formula	symmetry	method	result
FeCu4ZnAl2	#123	r2SCAN	n(Al 3p) per atom summed over filled states 3.0; occupied Al 3p band center relative to the Fermi level -3.97 eV
beta-RbMnCl3·2H2O	-	r2SCAN+U	n(H 1s) per atom summed over filled states 0.4; H 1s-band center vs. VBM (occupied states) -7.86 eV; n(Cl 3p) per atom summed over filled states 5.7; Cl 3p-band center vs. VBM (occupied states) -1.94 eV
BaCa2Ag2In2	#166	r2SCAN	n(In 5p) per atom summed over filled states 3.3; occupied In 5p band center relative to the Fermi level -1.17 eV
Mg6NiCu	Amm2	r2SCAN	n(Ni 3d) per atom summed over filled states 9.1; occupied Ni 3d band center relative to the Fermi level -1.33 eV; n(Cu 3d) per atom summed over filled states 9.9; occupied Cu 3d band center relative to the Fermi level -3.09 eV
Sr2Pd3PtIn4	P-4m2	r2SCAN	n(Pd 4d) per atom summed over filled states 9.4; occupied Pd 4d band center relative to the Fermi level -3.04 eV; n(Pt 5d) per atom summed over filled states 9.2; occupied Pt 5d band center relative to the Fermi level -3.03 eV; n(In 5s) per atom summed over filled states 1.3; occupied In 5s band center relative to the Fermi level -5.70 eV
MgPd2Zn2	#127	r2SCAN	n(Pd 4d) per atom summed over filled states 9.6; occupied Pd 4d band center relative to the Fermi level -3.32 eV; n(Zn 3d) per atom summed over filled states 10; occupied Zn 3d band center relative to the Fermi level -7.47 eV
chalcopyrite BeSnAs2	#122	r2SCAN	n(Sn 5s) per atom summed over filled states 1.3; Sn 5s-band center vs. VBM (occupied states) -7.82 eV; n(Sn 5p) per atom summed over filled states 2.2; n(As 4s) per atom summed over filled states 1.4; As 4s-band center vs. VBM (occupied states) -11.02 eV; n(As 4p) per atom summed over filled states 3.6
LaAgPb	P63mc	r2SCAN	n(La 5d) per atom summed over filled states 2.1; occupied La 5d band center relative to the Fermi level -2.33 eV; n(La 4f) per atom summed over filled states 0.2; occupied La 4f band center relative to the Fermi level -1.78 eV; n(Ag 4d) per atom summed over filled states 9.7; occupied Ag 4d band center relative to the Fermi level -5.25 eV
strontium gallate (SrGa2O4)	#14	r2SCAN	n(Ga 4s) per atom summed over filled states 0.5; Ga 4s-band center vs. VBM (occupied states) -5.17 eV; n(Ga 4p) per atom summed over filled states 0.8; Ga 4p-band center vs. VBM (occupied states) -2.97 eV; n(O 2p) per atom summed over filled states 5.1; O 2p-band center vs. VBM (occupied states) -1.84 eV
Y2PdGe3	Fmmm	r2SCAN	n(Ge 4p) per atom summed over filled states 3.0; occupied Ge 4p band center relative to the Fermi level -3.54 eV
Tm3Ru2Ge3	#63	r2SCAN	n(Tm 5d) per atom summed over filled states 2.0; occupied Tm 5d band center relative to the Fermi level -2.42 eV; n(Ru 4d) per atom summed over filled states 7.5; occupied Ru 4d band center relative to the Fermi level -2.24 eV; n(Ge 4s) per atom summed over filled states 1.3; occupied Ge 4s band center relative to the Fermi level -9.05 eV
BaBi(BF4)F6	#62	r2SCAN	n(Ba 5p) per atom summed over filled states 6.0; Ba 5p-band center vs. VBM (occupied states) -8.21 eV; n(Bi 6s) per atom summed over filled states 0.9; Bi 6s-band center vs. VBM (occupied states) -7.93 eV; n(Bi 6p) per atom summed over filled states 0.8; Bi 6p-band center vs. VBM (occupied states) -3.47 eV
α-Zn2V2O7	C2/c	r2SCAN	n(Zn 3d) per atom summed over filled states 9.9; Zn 3d-band center vs. VBM (occupied states) -4.25 eV; n(V 3d) per atom summed over filled states 2.9; V 3d-band center vs. VBM (occupied states) -3.41 eV; n(O 2p) per atom summed over filled states 4.9; O 2p-band center vs. VBM (occupied states) -2.56 eV
W2Cr	#63	r2SCAN	n(W 5d) per atom summed over filled states 4.9; occupied W 5d band center relative to the Fermi level -3.17 eV; n(Cr 3d) per atom summed over filled states 5.2; occupied Cr 3d band center relative to the Fermi level -2.32 eV
BaPtSn2	Cmcm	r2SCAN	n(Sn 5p) per atom summed over filled states 3.0; occupied Sn 5p band center relative to the Fermi level -2.91 eV
SrPdPt2	#166	r2SCAN	n(Pd 4d) per atom summed over filled states 9.4; occupied Pd 4d band center relative to the Fermi level -2.66 eV; n(Pt 5d) per atom summed over filled states 9.1; occupied Pt 5d band center relative to the Fermi level -3.05 eV
CuAu-ordered GaAlN2	P-4m2	r2SCAN	n(Ga 4s) per atom summed over filled states 0.7; Ga 4s-band center vs. VBM (occupied states) -6.96 eV; n(Ga 4p) per atom summed over filled states 1.0; Ga 4p-band center vs. VBM (occupied states) -2.90 eV; n(Al 3p) per atom summed over filled states 0.8; Al 3p-band center vs. VBM (occupied states) -3.04 eV
TlCoPaS3	#63	r2SCAN	n(Pa 5f) per atom summed over filled states 1.8; occupied Pa 5f band center relative to the Fermi level -1.90 eV; n(S 3p) per atom summed over filled states 4.4; occupied S 3p band center relative to the Fermi level -4.15 eV
RbMgGaF6	#74	r2SCAN	n(F 2p) per atom summed over filled states 5.7; F 2p-band center vs. VBM (occupied states) -1.65 eV
ScZr2	#191	r2SCAN	n(Sc 3d) per atom summed over filled states 1.7; occupied Sc 3d band center relative to the Fermi level -0.99 eV; n(Zr 4d) per atom summed over filled states 3.3; occupied Zr 4d band center relative to the Fermi level -1.04 eV
Zr2CoRhSb2	#6	r2SCAN	n(Sb 5s) per atom summed over filled states 1.5; Sb 5s-band center vs. VBM (occupied states) -9.95 eV; n(Sb 5p) per atom summed over filled states 3.6; Sb 5p-band center vs. VBM (occupied states) -3.35 eV
Ir2AuBe3	#123	r2SCAN	n(Ir 5d) per atom summed over filled states 8.0; occupied Ir 5d band center relative to the Fermi level -3.15 eV; n(Au 5d) per atom summed over filled states 9.5; occupied Au 5d band center relative to the Fermi level -5.31 eV
O3-potassium chromium disulfide	-	r2SCAN	n(K 3p) per atom summed over filled states 6.0; K 3p-band center vs. VBM (occupied states) -13.82 eV; n(Cr 3d) per atom summed over filled states 4.6; Cr 3d-band center vs. VBM (occupied states) -1.81 eV; n(S 3p) per atom summed over filled states 4.9; S 3p-band center vs. VBM (occupied states) -2.40 eV
NbNi2Pd	#59	r2SCAN	n(Nb 4d) per atom summed over filled states 4.3; occupied Nb 4d band center relative to the Fermi level -3.09 eV; n(Ni 3d) per atom summed over filled states 8.8; occupied Ni 3d band center relative to the Fermi level -2.01 eV; n(Pd 4d) per atom summed over filled states 9.2; occupied Pd 4d band center relative to the Fermi level -4.07 eV